HNMe2 adsorbed on hydroxylated monoclinic HfO2(-111), with 2.3 terminal OH, 2.3 bridging OH and 2.3 H2O per nm², coverage 0.76 per nm², intact; r2SCAN+rVV10; net Bader charge of the adsorbate 0.07 e; change in vacuum level on adsorption -0.49 eV
β-Si₃N₄(0001) with 6.0 NH₂/nm² and 6.0 NH/nm², band of the symmetric N-C stretch of CH3 bonded to N (mixed with the rock of CH3 bonded to N; 2 modes per cell) at the reacting site after the step N-H* + HfCp(NMe2)3 → N-Hf(C5H5)(NMe2)2* + HNMe2, 1.5 nm² surface cell; rev-vdW-DF2 (remark: not checked against measurements; the product may have lower forms); out-of-plane IR intensity per cell 11 km/mol
RuAl in Pm-3m, (100) surface, 17.9 Å slab, relaxed in the 1×1 cell, cut between atomic planes 1.49 Å apart, with Ru outermost on one side and Al on the other; r2SCAN (remark: r2SCAN probably overstates the clean faces' magnetism); E_vac − E_F (on the side cut with Ru outermost) 4.20 eV; E_vac − E_F (on the side cut with Al outermost) 3.19 eV
wurtzite Al0.67Sc0.33N with Lu on 16.7% of the cation sites, stress-free, one quasi-random Al24Sc16Lu8N48 cell; HSE06 (remark: not checked against measurements); cell parameter a 3.393 Å; c-axis lattice constant 4.978 Å
zinc-blende AlP in F-43m, Zn on Al's site; r2SCAN with HSE06 band edges (remark: a further charge may be stable; this method missed its lab check); highest thermodynamically stable charge state 0.00 e; q_min (lowest stable charge state) -1 e
Al₂O₃ (bulk) in R-3c, etch reaction 1/2 Al2O3(s) + 3 HCl(g) + 2 pyridine(g) → AlCl3(py)2(g) + 1.5 H2O(g) (py = pyridine); RPBE//r2SCAN+rVV10 (remark: only r2SCAN+rVV10 has a lab check's verdict); overall reaction energy, normalized per atom removed -1.06 eV
adsorbed NF₃ on hydroxylated anatase-TiO₂(001), 4.7 terminal OH/nm², adsorbed as the whole molecule, 0.78 per square nanometre; r2SCAN+rVV10 (remark: the real surface's reconstruction is left out; at best metastable, as a reacted form is lower in r2SCAN+rVV10); E_def,surf 0.01 eV; adsorbate preparation energy 0.01 eV; interaction energy (E_int) of the distorted fragments, adsorbate and surface -0.30 eV; change in nonlocal dispersion energy on adsorption -0.16 eV; ΔZPE of adsorption 0.02 eV; highest harmonic wavenumber of the adsorbate 1039 1/cm
ZrAl in Cmcm, Zr-on-Al antisite (Zr(Al)); r2SCAN + dilute-defect thermodynamics (remark: not checked against measurements; uses lower magnetic states in which it wasn't relaxed); Arrhenius formation energy at 300 °C at exact stoichiometry 1.37 eV; effective defect formation energy E_f,eff from the local Arrhenius slope of concentration at 300 °C, off-stoichiometric with 0.2 at.% excess Al 2.74 eV; effective defect formation energy E_f,eff from the local Arrhenius slope of concentration at 300 °C, off-stoichiometric with 0.2 at.% excess Zr 0.00 eV
one nitrogen atom introduced into the amorphous Ta₄N₅ structure, ZPE-uncorrected, 1.87, 1.93 and 2.06 Å from nearby tantalum atoms, at the highest TS of one cell's lowest-barrier percolating path; RPBE on rescaled r2SCAN geometries (remark: not checked against measurements; an unconverged hop may be higher; exchange with the host's own atoms wasn't searched, and may be easier; for H in metallic glasses such barriers are mostly above the measured ones; a learned potential made the glass); permeation activation energy (per atom, referenced to gas-phase N₂) 2.20 eV
O-precovered Mo(110) (11.4 O per nm²) with adsorbed Mo(C₆H₆)₂, supercell area of 1.75 nm²; rev-vdW-DF2 (remark: includes a transfer of charge that depends on the cell, and is probably overstated; the layer has a lower arrangement that the search missed); net Bader charge of the adsorbate 0.80 e; adsorption-induced work function shift Δφ -2.19 eV; highest harmonic vibrational frequency of the adsorbate 3117 1/cm
hydroxylated α-cristobalite SiO₂(101) with 4.9 single silanols per nm², etch step (*O)2SiF2 + CF2(g) → (*O)SiF2-CF2-*O (CF2 inserting into the Si-O back bond; once the site has reacted with 1 HF), 1.63 nm² supercell; transition-state theory on rev-vdW-DF2//r2SCAN+rVV10 (remark: r2SCAN+rVV10 missed its lab check on barriers); log10 of the reaction rate per free site (s⁻¹) from the gas at 1 Torr and 25 °C -4.3; log10 of the reaction rate per free site (s⁻¹) from the gas at 1 Torr and 250 °C -2.1; log10 of the reaction rate per free site (s⁻¹) from the gas at 1 Torr and 600 °C -0.8; log10 of the rate constant (s⁻¹) from the adsorbed state at 25 °C 0.8; log10 of the rate constant (s⁻¹) from the adsorbed state at 250 °C 5.2; log10 of the rate constant (s⁻¹) from the adsorbed state at 600 °C 7.5
gas-phase dissociative electron attachment e⁻ + Te(SiMe3)Cl → Te(SiMe3) + Cl⁻; CCSD(T)//ωB97X-D3(BJ) (remark: not checked against measurements); thermochemical threshold E_th(0 K) -0.96 eV
gas-phase dissociative electron attachment e⁻ + EtCOMe → CH3CH2CO + CH3⁻, parent molecule: 2-butanone; CCSD(T)//ωB97X-D3(BJ) (remark: not checked against measurements); thermochemical threshold E_th(0 K) 3.51 eV
dissociative electron attachment to gas-phase TaF(NH₂) yielding F⁻ and Ta(NH₂); ωB97M-V//ωB97X-D3(BJ) (remark: not checked against measurements; a ground state's spin is unsure); thermochemical threshold E_th(0 K) 3.21 eV
amorphous GaZnO_x (Ga/Zn = 5/1), O atom (bonded to 2 Ga and 1 Zn at 1.83 to 2.04 Å), non-defective cell, melt-quench realization 2; r2SCAN with semicore states (remark: such values missed their lab check; a learned potential made the glass; the sign means little, as η is near 1); ¹⁷O QCC (C_Q) -4.89 MHz
amorphous oxide with a metal composition of In:Ga:Zn = 2:1:1, In atom (bonded to 5 O; 2.87 Å from the defect) at interstitial H (charge +1; as a hydroxyl; nearest metals Zn at 2.5 Å, In at 2.6 Å, In at 2.7 Å, In at 2.9 Å and In at 3.2 Å); r2SCAN (remark: such values missed their lab check, which had only other elements; a learned potential made the glass); ¹¹⁵In C_Q -180 MHz; asymmetry η_Q of the quadrupole coupling tensor 0.61
gaseous S(O)H, name: hydridooxosulfur; ωB97M-V//ωB97X-D3(BJ); O 2p contribution to the orbital occupied by the extra electron at the optimized anion geometry 49 %; S 3p contribution to the orbital occupied by the extra electron at the optimized anion geometry 46 %; weight of the relaxed anion's excess-electron orbital outside the span of the occupied free-atom shells 5 %; root-mean-square (RMS) radius of the orbital occupied by the extra electron in the geometry-optimized anion 1.6 Å
gas-phase reaction RhCp(CO)(CNMe) → RhCp(CO) + CNMe, CNMe: methyl isocyanide; r2SCAN-D4//PBE0-D3(BJ) (remark: not checked against measurements; the program warned about an electronic state; a ground state's spin is unsure); bond dissociation enthalpy at 298 K 248.3 kJ/mol
SiO2 on diamond(111), C atom (bonded to 4 C at 1.54 to 1.55 Å; 1.2 Å into the diamond from the interface) in a stack; HSE06 (remark: one small model of the interface); ground-state IAO charge of C -0.05 e
interface between hcp Ti(0001) and fcc Cu(111), layers listed bottom to top, 3:4 commensurate supercell, up to 0.3% strain, close-packed directions misaligned by 30° between successive crystals; PBEsol (remark: the same calculation in r2SCAN missed its lab check; an idealized interface); Ti/Cu work of adhesion, Ti lower and Cu upper 3.66 J/m^2
RhAl in Pm-3m, isolated [100] nanowire with a diameter of 1.16 nm, made, modeled as a periodic Al₁₂Rh₁₂ cell of 24 atoms; r2SCAN; DOS at E_F 0.366 states/(eV atom)
Ca/Mo co-doped orthorhombic Pbcn HfO₂ with 6.25% Ca and 6.25% Mo on the cation sites, σ = 0, single SQS configuration, Hf₂₈Ca₂Mo₂O₆₄; PBEsol (remark: not checked against measurements); pseudocubic short-axis length 4.913 Å; middle pseudocubic lattice parameter 5.203 Å; maximum pseudocubic lattice parameter 5.724 Å
an O vacancy near the interface of amorphous Al2O3 on amorphous InGaZnO4, 0.4 Å into the amorphous Al2O3 from interface 2, total charge 0, reaction: the O vacancy + H2 → 2 H on its cations; HISS (remark: one path at one site in one model; the H2 is bound to the site; not checked against measurements); transition-state energy, E_TS, with the bare neutral site and H₂ in the gas phase as the energy zero 1.36 eV; final-state energy relative to the isolated neutral site and gas-phase H₂ 0.30 eV
an adlayer of CN on Si-terminated tetragonal MoSi2(112), 1.24 nm² cell; rev-vdW-DF2 (remark: not checked against measurements; the surface itself rearranges; at best metastable in rev-vdW-DF2; may be far too high, as forms that rebuild the surface were set aside); mean energy of formation per adspecies at a surface density of 14.5 nm⁻², relative to CH₄(g), NH₃(g) and H₂(g) 2.85 eV